Relaxed structures from a DFT study of Re on Al's site in Al2O3 (R-3c)

They can include metastable forms and reference structures, such as a clean host or a free molecule. Learned potentials proposed many of the starting structures, and made any amorphous part.

A periodic cell (Al75O114Re, net moment 2 μB), relaxed in HSE06:
190
Lattice="4.7596 10.9917 -4.3321 7.1393 -9.6178 -4.3321 -11.8989 -1.374 -4.3321" pbc="T T T"
Al 0.002 0 -11.092
Al 0.006 -2.757 -10.604
Al -2.375 1.378 -10.598
Al 2.383 1.372 -10.593
O -3.115 -5.388 -9.752
O -0.921 -4.138 -9.772
O -3.108 -2.865 -9.77
O 1.65 -2.86 -9.751
O -0.716 -1.26 -9.78
O -3.305 -0.002 -9.769
O 1.466 -0.004 -9.754
O -0.713 1.271 -9.774
O -0.926 4.119 -9.75
O 4.032 -1.261 -9.748
O 6.217 0.002 -9.749
O 4.031 1.261 -9.747
O -3.108 2.856 -9.75
O 1.652 2.851 -9.748
O -3.116 5.377 -9.748
Al -2.363 -1.378 -8.984
Al -4.768 -5.499 -8.905
Al 0.002 -5.498 -8.911
Al 2.386 -1.38 -8.907
Al 7.138 -1.375 -8.911
Al -0.001 2.75 -8.909
Al 4.758 2.747 -8.904
Al -4.758 2.754 -8.905
Al -2.395 6.863 -8.905
Al 0.032 0.013 -8.454
Al -4.76 -8.244 -8.426
Al -2.386 -4.156 -8.447
Al 2.385 -4.124 -8.429
Al -4.778 0.017 -8.448
Al 4.759 0 -8.425
Al 9.519 0 -8.437
Al -2.38 4.124 -8.425
Al 2.377 4.111 -8.424
Al -4.759 8.246 -8.425
O -1.589 -2.696 -7.673
O -1.633 -0.017 -7.681
O -3.834 -9.619 -7.589
O -6.412 -8.355 -7.586
O -1.654 -8.357 -7.581
O -4.033 -6.762 -7.582
O 0.724 -6.757 -7.579
O -6.22 -5.501 -7.588
O -1.459 -5.508 -7.586
O 3.303 -5.489 -7.576
O -4.034 -4.239 -7.585
O 0.739 -4.247 -7.588
O 5.49 -4.231 -7.582
O -6.422 -2.64 -7.583
O 3.11 -2.635 -7.586
O 7.868 -2.636 -7.588
O -3.894 -1.399 -7.641
O 0.923 -1.372 -7.586
O 5.682 -1.374 -7.584
O 10.443 -1.375 -7.593
O -6.414 -0.108 -7.585
O 3.11 -0.112 -7.581
O 7.868 -0.113 -7.591
O -4.035 1.487 -7.584
O 0.738 1.489 -7.587
O 5.487 1.486 -7.584
O 10.248 1.486 -7.592
O -6.218 2.75 -7.582
O 3.304 2.746 -7.581
O 8.062 2.748 -7.586
O -1.453 2.762 -7.583
O -4.034 4.012 -7.588
O 0.73 4.006 -7.58
O 5.487 4.01 -7.578
O -6.409 5.607 -7.588
O -1.657 5.606 -7.577
O 3.109 5.601 -7.584
O -3.84 6.87 -7.583
O 0.916 6.851 -7.554
O -6.408 8.13 -7.592
O -1.656 8.13 -7.578
O -4.03 9.729 -7.581
Al 9.521 -2.749 -6.755
Al 7.14 1.373 -6.754
Al -7.141 -6.871 -6.741
Al -2.384 -6.876 -6.737
Al 2.373 -6.859 -6.73
Al -4.794 -2.777 -6.72
Al 0.037 -2.769 -6.746
Al 4.759 -2.748 -6.741
Al -7.14 1.377 -6.737
Al -2.386 1.406 -6.731
Al 2.384 1.374 -6.737
Al -4.758 5.495 -6.743
Al -0.005 5.487 -6.732
Al 4.758 5.494 -6.738
Al -2.381 9.618 -6.737
Al 2.38 -9.608 -6.251
Al -4.762 -5.504 -6.256
Al -0.005 -5.502 -6.26
Al 4.759 -5.496 -6.258
Al -7.143 -1.37 -6.258
Re -2.366 -1.356 -6.294
Al 2.384 -1.372 -6.255
Al 7.134 -1.375 -6.267
Al -9.521 2.746 -6.261
Al 0.003 2.748 -6.261
Al 4.761 2.75 -6.259
Al -4.762 2.751 -6.253
Al -2.379 6.871 -6.259
Al 2.372 6.867 -6.256
Al 7.138 6.868 -6.259
O 4.033 -9.729 -5.419
O 1.646 -8.13 -5.405
O 6.411 -8.132 -5.419
O -0.923 -6.874 -5.415
O 3.836 -6.864 -5.41
O -3.111 -5.631 -5.413
O 1.647 -5.61 -5.413
O 6.41 -5.609 -5.417
O -5.53 -4.036 -5.42
O -0.727 -4.008 -5.424
O 4.037 -4.011 -5.416
O -3.391 -2.872 -5.362
O 1.487 -2.766 -5.421
O -8.066 -2.746 -5.414
O 6.217 -2.747 -5.418
O -10.246 -1.483 -5.411
O -5.497 -1.49 -5.417
O -0.598 -1.488 -5.365
O 4.033 -1.486 -5.418
O -7.872 0.113 -5.416
O 1.666 0.12 -5.411
O 6.404 0.116 -5.429
O -3.188 0.259 -5.355
O -10.442 1.374 -5.417
O -5.7 1.385 -5.41
O -0.925 1.375 -5.421
O 3.843 1.377 -5.415
O -7.875 2.638 -5.416
O 1.653 2.636 -5.415
O 6.413 2.64 -5.419
O -3.108 2.687 -5.419
O -5.488 4.236 -5.419
O -0.724 4.235 -5.413
O 4.031 4.233 -5.416
O -3.304 5.506 -5.415
O 1.459 5.492 -5.409
O 6.214 5.495 -5.417
O -0.732 6.757 -5.412
O 4.029 6.757 -5.421
O 1.65 8.357 -5.421
O 6.413 8.353 -5.416
O 3.836 9.616 -5.422
Al 4.758 -8.242 -4.578
Al -2.375 -4.153 -4.563
Al 2.389 -4.13 -4.574
Al -9.52 0.001 -4.574
Al -4.794 0.004 -4.553
Al 4.76 -0.002 -4.575
Al -2.376 4.14 -4.573
Al 2.38 4.121 -4.574
Al 4.761 8.243 -4.582
Al 0.025 0.032 -4.549
Al 2.377 -6.872 -4.09
Al -4.767 -2.768 -4.074
Al 4.756 -2.751 -4.094
Al 0.021 -2.748 -4.076
Al -7.148 1.381 -4.091
Al -2.402 1.398 -4.075
Al 2.392 1.379 -4.092
Al 0.003 5.496 -4.092
Al 4.759 5.494 -4.094
O 3.107 -5.386 -3.25
O -1.651 -2.863 -3.259
O -4.037 -1.259 -3.253
O -1.456 0.006 -3.257
O 3.107 5.381 -3.256
O 0.925 -4.126 -3.248
O 3.111 -2.863 -3.247
O 0.744 -1.258 -3.227
O -6.226 0.004 -3.247
O 3.305 0.002 -3.248
O -4.046 1.281 -3.214
O 0.736 1.268 -3.248
O -1.65 2.866 -3.246
O 3.11 2.862 -3.249
O 0.923 4.121 -3.248
Al -2.381 -1.373 -2.422
Al 2.388 -1.375 -2.402
Al 0 2.75 -2.405
Al 0.004 -0.004 -1.919

A periodic cell (Al75O114Re, charge -1, net moment 1 μB), relaxed in HSE06:
190
Lattice="4.7596 10.9917 -4.3321 7.1393 -9.6178 -4.3321 -11.8989 -1.374 -4.3321" pbc="T T T"
Al 0.001 0 -11.095
Al 0.002 -2.752 -10.6
Al -2.37 1.376 -10.598
Al 2.385 1.374 -10.598
O -3.114 -5.388 -9.753
O -0.915 -4.146 -9.785
O -3.098 -2.86 -9.775
O 1.651 -2.861 -9.753
O -0.712 -1.256 -9.791
O -3.309 0.005 -9.788
O 1.475 -0.004 -9.759
O -0.694 1.287 -9.805
O -3.105 2.856 -9.751
O 1.657 2.853 -9.752
O -0.924 4.122 -9.75
O 4.033 -1.261 -9.749
O 6.216 0.003 -9.748
O 4.031 1.263 -9.75
O -3.12 5.372 -9.745
Al -4.763 -5.495 -8.9
Al 0.003 -5.495 -8.911
Al -2.36 -1.353 -8.926
Al 2.388 -1.381 -8.905
Al 7.14 -1.375 -8.909
Al 4.758 2.749 -8.906
Al -4.755 2.754 -8.901
Al 0 2.75 -8.912
Al -2.398 6.859 -8.905
Al -4.783 0.02 -8.46
Al 0.045 0.016 -8.463
Al -4.758 -8.243 -8.428
Al -2.383 -4.147 -8.449
Al 2.381 -4.122 -8.423
Al 4.763 0.001 -8.425
Al 9.521 0 -8.445
Al -2.377 4.116 -8.418
Al 2.377 4.117 -8.427
Al -4.759 8.246 -8.428
O -1.598 0.029 -7.753
O -1.572 -2.717 -7.694
O -3.958 -1.403 -7.715
O -3.828 -9.62 -7.598
O -6.412 -8.352 -7.592
O -1.651 -8.357 -7.584
O -4.032 -6.763 -7.583
O 0.727 -6.756 -7.58
O -6.218 -5.502 -7.588
O -1.458 -5.512 -7.592
O 3.304 -5.484 -7.571
O -4.03 -4.242 -7.583
O 0.738 -4.242 -7.584
O 5.493 -4.231 -7.58
O -6.418 -2.638 -7.577
O 3.119 -2.635 -7.589
O 7.87 -2.636 -7.586
O 0.937 -1.372 -7.592
O 5.684 -1.375 -7.587
O 10.445 -1.375 -7.601
O -6.422 -0.102 -7.593
O 3.117 -0.11 -7.583
O 7.869 -0.112 -7.598
O -4.037 1.487 -7.587
O 0.753 1.495 -7.596
O 5.488 1.493 -7.591
O 10.25 1.488 -7.603
O 3.306 2.75 -7.583
O -6.219 2.75 -7.582
O -1.452 2.757 -7.581
O 8.063 2.752 -7.593
O -4.034 4.012 -7.588
O 0.73 4.007 -7.581
O 5.488 4.014 -7.58
O -6.407 5.607 -7.59
O -1.661 5.6 -7.569
O 3.109 5.599 -7.581
O -3.841 6.869 -7.583
O -6.406 8.131 -7.597
O -1.658 8.126 -7.573
O -4.026 9.729 -7.583
O 0.909 6.84 -7.53
Al 9.523 -2.743 -6.752
Al 7.144 1.374 -6.759
Al -7.137 -6.87 -6.738
Al -2.383 -6.872 -6.738
Al 2.374 -6.857 -6.728
Al -4.735 -2.741 -6.714
Al 0.008 -2.749 -6.734
Al 4.764 -2.745 -6.736
Al -2.376 1.338 -6.738
Al -7.139 1.376 -6.738
Al 2.387 1.375 -6.739
Al -4.76 5.492 -6.74
Al -0.007 5.481 -6.727
Al 4.757 5.498 -6.74
Al -2.378 9.617 -6.738
Al 2.383 -9.607 -6.254
Al -0.002 -5.496 -6.263
Al 4.763 -5.495 -6.258
Al -7.134 -1.379 -6.264
Al 2.381 -1.377 -6.256
Al 7.144 -1.367 -6.259
Re -2.399 -1.347 -6.341
Al -9.521 2.749 -6.262
Al -4.748 2.742 -6.251
Al -0.005 2.742 -6.267
Al 4.761 2.752 -6.262
Al -2.378 6.871 -6.258
Al 2.368 6.865 -6.259
Al 7.138 6.867 -6.26
Al -4.762 -5.487 -6.25
O 6.385 0.124 -5.458
O 4.034 -9.728 -5.421
O 1.645 -8.129 -5.403
O 6.414 -8.132 -5.422
O -0.92 -6.873 -5.418
O 3.839 -6.861 -5.409
O -3.108 -5.633 -5.411
O 1.652 -5.612 -5.413
O 6.415 -5.608 -5.417
O -5.549 -4.045 -5.416
O -0.721 -4.021 -5.418
O 4.045 -4.011 -5.413
O 1.506 -2.776 -5.423
O -8.07 -2.747 -5.413
O 6.222 -2.743 -5.416
O -10.246 -1.483 -5.413
O -5.503 -1.487 -5.412
O -0.565 -1.509 -5.365
O 4.034 -1.487 -5.418
O -7.871 0.11 -5.42
O 1.671 0.122 -5.415
O -10.44 1.374 -5.42
O -5.704 1.385 -5.409
O -0.921 1.376 -5.423
O 3.842 1.38 -5.418
O -7.876 2.637 -5.418
O 1.651 2.638 -5.418
O 6.41 2.648 -5.424
O -3.105 2.695 -5.415
O -5.486 4.234 -5.419
O -0.722 4.235 -5.411
O 4.031 4.233 -5.416
O -3.305 5.508 -5.413
O 1.46 5.489 -5.401
O 6.215 5.494 -5.417
O -0.735 6.755 -5.405
O 4.029 6.754 -5.42
O 1.65 8.357 -5.42
O 6.414 8.351 -5.415
O 3.837 9.615 -5.426
O -3.423 -2.907 -5.328
O -3.203 0.278 -5.335
Al 4.76 -8.242 -4.581
Al -2.374 -4.135 -4.571
Al 2.395 -4.129 -4.574
Al -9.517 0 -4.579
Al -4.79 -0.005 -4.556
Al 0.009 0.011 -4.577
Al 4.762 -0.002 -4.576
Al -2.377 4.138 -4.574
Al 2.38 4.118 -4.574
Al 4.76 8.243 -4.583
Al 2.378 -6.87 -4.091
Al -4.765 -2.782 -4.075
Al 0.018 -2.743 -4.088
Al 4.766 -2.744 -4.085
Al -7.144 1.381 -4.095
Al -2.409 1.395 -4.083
Al 2.386 1.374 -4.096
Al 0.005 5.496 -4.089
Al 4.759 5.494 -4.094
O -1.65 -2.87 -3.251
O -1.455 0.006 -3.258
O 3.304 0.001 -3.251
O 0.734 1.266 -3.253
O 3.108 2.861 -3.251
O 3.106 5.381 -3.256
O 3.11 -5.386 -3.25
O 0.928 -4.124 -3.247
O 3.116 -2.864 -3.243
O -4.047 -1.261 -3.243
O 0.75 -1.26 -3.222
O -6.228 0.005 -3.246
O -4.049 1.286 -3.202
O -1.651 2.866 -3.245
O 0.922 4.119 -3.247
Al -2.383 -1.375 -2.439
Al 2.389 -1.375 -2.403
Al 0 2.745 -2.409
Al 0.004 -0.006 -1.934

A periodic cell (Al75O114Re, charge -3, net moment 1 μB), relaxed in HSE06:
190
Lattice="4.7596 10.9917 -4.3321 7.1393 -9.6178 -4.3321 -11.8989 -1.374 -4.3321" pbc="T T T"
Al 0.006 0.004 -11.076
Al 0.018 -2.763 -10.595
Al -2.383 1.364 -10.588
Al 2.384 1.387 -10.599
O -3.101 -5.41 -9.758
O -0.887 -4.163 -9.788
O -3.019 -2.907 -9.806
O -0.697 -1.256 -9.77
O 4 -1.287 -9.798
O -3.323 -0.011 -9.766
O -0.707 1.28 -9.779
O 3.998 1.314 -9.797
O 1.641 2.874 -9.762
O -0.932 4.122 -9.756
O 1.658 -2.859 -9.74
O 1.475 0.012 -9.74
O 6.219 0.015 -9.669
O -3.11 2.848 -9.746
O -3.125 5.372 -9.746
Al -2.348 -1.386 -9
Al 4.726 2.774 -8.985
Al -4.76 -5.505 -8.907
Al 0.013 -5.505 -8.912
Al 2.445 -1.357 -8.9
Al 7.14 -1.424 -8.869
Al -4.782 2.68 -8.923
Al -0.003 2.764 -8.914
Al -2.396 6.866 -8.889
O -4.96 -1.79 -8.729
Al -2.36 -4.145 -8.467
Al -4.761 -8.245 -8.428
Al 2.385 -4.11 -8.417
Al 0.067 0.024 -8.431
Al 9.504 -0.005 -8.427
Al -2.397 4.123 -8.424
Al 2.364 4.141 -8.434
Al -4.756 8.247 -8.409
Al -4.456 -0.21 -7.991
Al 4.958 0.024 -8.038
O 5.658 -1.611 -7.756
O -1.533 -2.729 -7.67
O 5.492 1.727 -7.738
O -3.842 -9.614 -7.586
O -6.411 -8.357 -7.586
O -1.671 -8.334 -7.605
O -4.039 -6.763 -7.59
O 0.724 -6.751 -7.591
O -6.226 -5.516 -7.589
O -1.455 -5.501 -7.599
O 3.303 -5.494 -7.577
O -4.03 -4.261 -7.617
O 5.502 -4.285 -7.573
O 0.743 -4.232 -7.577
O 7.903 -2.676 -7.613
O 3.119 -2.643 -7.567
O 0.974 -1.353 -7.583
O 10.459 -1.376 -7.598
O -6.362 -0.122 -7.563
O 7.885 -0.119 -7.559
O -1.536 0.047 -7.635
O -4.008 1.533 -7.568
O 0.769 1.514 -7.588
O 10.249 1.483 -7.583
O -6.216 2.738 -7.584
O -1.442 2.774 -7.582
O 3.274 2.79 -7.588
O 8.068 2.763 -7.597
O -4.038 4.014 -7.579
O 0.722 4.024 -7.591
O 5.462 4.111 -7.619
O -6.402 5.605 -7.584
O -1.676 5.587 -7.563
O 3.099 5.619 -7.587
O -3.852 6.85 -7.588
O 0.92 6.859 -7.559
O -6.406 8.133 -7.577
O -1.66 8.131 -7.552
O -4.044 9.742 -7.579
O 3.179 -0.095 -7.546
O -6.56 -2.757 -7.407
Al -4.728 -2.633 -7.037
Al 9.516 -2.759 -6.775
Al -7.142 -6.874 -6.736
Al -2.396 -6.855 -6.749
Al 2.374 -6.864 -6.739
Al 4.783 -2.792 -6.734
Al 0.018 -2.715 -6.712
Al -7.121 1.35 -6.743
Al -2.349 1.414 -6.715
Al 2.409 1.398 -6.721
Al 7.091 1.437 -6.725
Al -4.75 5.494 -6.734
Al -0.011 5.502 -6.745
Al 4.747 5.53 -6.745
Re -2.635 -1.359 -6.556
Al -2.401 9.615 -6.625
Al -0.001 -5.469 -6.271
Al 4.764 -5.514 -6.255
Al -9.506 2.734 -6.264
Al -4.747 2.755 -6.258
Al 0.018 2.755 -6.261
Al 4.759 2.802 -6.305
Al -2.372 6.881 -6.252
Al 2.36 6.872 -6.26
Al 7.127 6.869 -6.25
Al 2.362 -9.622 -6.24
Al -4.782 -5.448 -6.245
Al -7.16 -1.413 -6.247
Al 2.417 -1.373 -6.235
O 5.858 0.119 -6.241
Al 7.118 -1.255 -6.073
O 6.381 2.67 -5.497
O 4.026 -9.725 -5.412
O 1.652 -8.086 -5.45
O 6.407 -8.137 -5.416
O 3.841 -6.863 -5.41
O -0.94 -6.84 -5.445
O -3.116 -5.609 -5.423
O 1.654 -5.591 -5.429
O 6.416 -5.62 -5.418
O -5.536 -4.067 -5.358
O -0.721 -4.013 -5.407
O 4.037 -4.032 -5.408
O -8.114 -2.753 -5.366
O 1.499 -2.76 -5.415
O 6.217 -2.766 -5.42
O -10.269 -1.482 -5.4
O -5.555 -1.474 -5.358
O -0.623 -1.502 -5.397
O 4.047 -1.51 -5.381
O -7.872 0.113 -5.41
O 1.674 0.12 -5.413
O -3.172 0.251 -5.359
O -10.442 1.363 -5.423
O -5.689 1.385 -5.407
O -0.912 1.393 -5.406
O 3.836 1.426 -5.402
O -7.863 2.631 -5.421
O 1.651 2.644 -5.412
O -3.096 2.687 -5.411
O -5.478 4.233 -5.415
O -0.717 4.22 -5.408
O 4.027 4.256 -5.423
O -3.297 5.502 -5.401
O 1.473 5.474 -5.421
O 6.215 5.497 -5.407
O -0.703 6.716 -5.449
O 4.024 6.764 -5.416
O 1.647 8.357 -5.412
O 6.392 8.35 -5.41
O 3.829 9.624 -5.413
O -3.35 -2.845 -5.334
Al 4.752 -8.242 -4.571
Al -2.379 -4.117 -4.561
Al 2.379 -4.125 -4.566
Al -9.517 -0.008 -4.572
Al 0.004 -0.006 -4.592
Al 4.967 0.028 -4.649
Al -2.368 4.133 -4.566
Al 2.391 4.114 -4.576
Al 4.752 8.25 -4.577
Al -4.792 -0.01 -4.545
Al -4.793 -2.773 -4.162
Al 2.355 -6.863 -4.095
Al 4.729 -2.752 -4.065
Al 0 -2.723 -4.097
Al 2.419 1.349 -4.088
Al -7.148 1.366 -4.088
Al -2.396 1.376 -4.077
Al 0.016 5.485 -4.098
Al 4.773 5.491 -4.099
O 0.734 1.259 -3.255
O 0.932 4.106 -3.251
O 3.122 5.37 -3.26
O 3.102 -5.389 -3.247
O 0.914 -4.104 -3.247
O -1.641 -2.857 -3.23
O 3.08 -2.881 -3.235
O -4.049 -1.26 -3.24
O 0.74 -1.257 -3.226
O -6.23 0.01 -3.213
O -1.458 -0.003 -3.249
O 3.291 0.011 -3.211
O -4.038 1.278 -3.224
O -1.65 2.843 -3.237
O 3.12 2.856 -3.246
Al -2.399 -1.377 -2.423
Al 2.383 -1.369 -2.394
Al 0.009 2.736 -2.413
Al -0.003 -0.006 -1.936

A periodic cell (Al75O114Re, charge -4), relaxed in HSE06:
190
Lattice="4.7596 10.9917 -4.3321 7.1393 -9.6178 -4.3321 -11.8989 -1.374 -4.3321" pbc="T T T"
Al 0.009 0.001 -11.087
Al 0.02 -2.767 -10.596
Al -2.373 1.363 -10.591
Al 2.389 1.39 -10.605
O -3.097 -5.413 -9.759
O -0.88 -4.174 -9.804
O -3.012 -2.905 -9.808
O -0.679 -1.256 -9.794
O 3.999 -1.293 -9.8
O -3.307 -0.005 -9.799
O -0.685 1.29 -9.808
O 3.996 1.318 -9.798
O 1.644 2.875 -9.764
O -0.932 4.117 -9.753
O 1.662 -2.863 -9.739
O 1.493 0.009 -9.748
O 6.218 0.018 -9.658
O -3.108 2.845 -9.746
O -3.129 5.364 -9.741
Al -2.319 -1.365 -8.975
Al 4.724 2.777 -8.988
Al -4.752 -5.506 -8.904
Al 0.014 -5.507 -8.912
Al 2.457 -1.361 -8.897
Al 7.142 -1.427 -8.868
Al -4.781 2.672 -8.917
Al -0.003 2.758 -8.914
Al -2.402 6.855 -8.88
O -4.987 -1.773 -8.758
Al -2.356 -4.128 -8.457
Al -4.76 -8.247 -8.429
Al 2.388 -4.113 -8.414
Al 0.103 0.023 -8.45
Al 9.506 -0.006 -8.429
Al -2.395 4.104 -8.411
Al 2.362 4.145 -8.436
Al -4.752 8.244 -8.411
Al 4.977 0.029 -8.018
Al -4.433 -0.231 -7.937
O 5.659 -1.62 -7.761
O -1.492 -2.753 -7.701
O -1.472 0.065 -7.692
O 5.495 1.741 -7.74
O -3.835 -9.618 -7.595
O -6.41 -8.355 -7.589
O -1.67 -8.334 -7.606
O -4.037 -6.771 -7.591
O 0.724 -6.749 -7.588
O -6.225 -5.52 -7.585
O -1.454 -5.505 -7.601
O 3.306 -5.49 -7.569
O -4.03 -4.276 -7.618
O 5.507 -4.288 -7.57
O 0.751 -4.235 -7.574
O 7.908 -2.681 -7.615
O 3.129 -2.646 -7.562
O 0.997 -1.353 -7.588
O 10.463 -1.379 -7.604
O -6.369 -0.124 -7.555
O 7.888 -0.124 -7.563
O -4.017 1.543 -7.568
O 0.789 1.516 -7.597
O 10.258 1.486 -7.598
O -6.221 2.738 -7.583
O -1.444 2.753 -7.577
O 3.276 2.796 -7.588
O 8.07 2.769 -7.603
O -4.039 4.014 -7.578
O 0.72 4.021 -7.592
O 5.46 4.122 -7.62
O -6.4 5.603 -7.587
O 3.098 5.621 -7.589
O -3.856 6.844 -7.587
O -6.399 8.13 -7.586
O -4.04 9.74 -7.582
O 3.192 -0.093 -7.542
O -1.683 5.571 -7.548
O 0.917 6.851 -7.545
O -1.666 8.117 -7.532
O -6.528 -2.764 -7.386
Al -4.659 -2.613 -7.055
Al -2.396 -6.854 -6.751
Al 9.52 -2.759 -6.768
Al -7.141 -6.875 -6.728
Al 2.372 -6.858 -6.732
Al 4.793 -2.793 -6.727
Al 0.01 -2.704 -6.725
Al -7.118 1.345 -6.739
Al -2.354 1.31 -6.721
Al 2.414 1.401 -6.72
Al 7.105 1.444 -6.715
Al -4.75 5.487 -6.731
Al -0.012 5.494 -6.743
Al 4.745 5.536 -6.746
Re -2.639 -1.33 -6.59
Al -2.397 9.613 -6.618
Al -0.002 -5.463 -6.273
Al 4.767 -5.513 -6.254
O 5.855 0.122 -6.27
Al -9.504 2.734 -6.265
Al -4.731 2.745 -6.25
Al 0.002 2.74 -6.267
Al 4.763 2.808 -6.31
Al 2.355 6.869 -6.266
Al 2.361 -9.615 -6.239
Al -4.787 -5.443 -6.238
Al -7.149 -1.424 -6.241
Al 2.426 -1.373 -6.232
Al -2.37 6.877 -6.247
Al 7.129 6.865 -6.249
Al 7.133 -1.247 -6.07
O 6.379 2.678 -5.506
O 4.027 -9.725 -5.407
O 1.649 -8.077 -5.441
O 6.409 -8.136 -5.417
O 3.844 -6.855 -5.403
O -0.939 -6.837 -5.445
O -3.117 -5.613 -5.424
O 1.655 -5.585 -5.426
O 6.42 -5.62 -5.417
O -0.723 -4.011 -5.405
O 4.043 -4.03 -5.404
O -8.12 -2.764 -5.364
O 1.502 -2.756 -5.415
O 6.226 -2.766 -5.419
O -10.271 -1.485 -5.403
O -0.628 -1.499 -5.406
O 4.06 -1.506 -5.374
O -7.877 0.113 -5.409
O 1.678 0.118 -5.412
O -10.44 1.362 -5.425
O -5.692 1.382 -5.4
O -0.912 1.379 -5.408
O 3.841 1.428 -5.402
O -7.863 2.629 -5.42
O 1.647 2.639 -5.415
O -3.095 2.696 -5.401
O -5.475 4.229 -5.413
O -0.713 4.214 -5.404
O 4.025 4.256 -5.425
O -3.296 5.502 -5.394
O 1.476 5.468 -5.419
O 6.214 5.496 -5.406
O -0.701 6.708 -5.443
O 4.023 6.763 -5.419
O 6.39 8.346 -5.414
O 1.649 8.353 -5.411
O 3.831 9.621 -5.416
O -5.548 -4.096 -5.327
O -3.382 -2.849 -5.316
O -5.609 -1.478 -5.289
O -3.19 0.272 -5.296
Al 4.996 0.038 -4.653
Al 4.751 -8.24 -4.571
Al -2.394 -4.104 -4.572
Al 2.384 -4.119 -4.565
Al -9.514 -0.011 -4.576
Al -0.003 -0.008 -4.597
Al -2.366 4.129 -4.566
Al 2.39 4.107 -4.577
Al 4.752 8.247 -4.579
Al -4.79 -0.032 -4.547
Al -4.804 -2.776 -4.164
Al 2.354 -6.86 -4.093
Al -0.006 -2.724 -4.107
Al 4.745 -2.743 -4.052
Al 2.425 1.34 -4.087
Al -7.142 1.362 -4.087
Al -2.413 1.381 -4.073
Al 0.019 5.482 -4.098
Al 4.773 5.487 -4.099
O 0.738 1.257 -3.255
O 0.934 4.102 -3.25
O 3.121 5.367 -3.262
O 3.102 -5.387 -3.244
O 0.915 -4.1 -3.247
O -1.643 -2.856 -3.232
O 3.086 -2.88 -3.234
O -4.058 -1.261 -3.217
O 0.739 -1.26 -3.231
O -6.234 0.018 -3.193
O -1.455 0 -3.241
O 3.293 0.002 -3.207
O -4.042 1.289 -3.192
O -1.647 2.842 -3.233
O 3.12 2.853 -3.246
Al -2.404 -1.376 -2.427
Al 2.383 -1.371 -2.394
Al 0.011 2.732 -2.414
Al -0.005 -0.009 -1.94
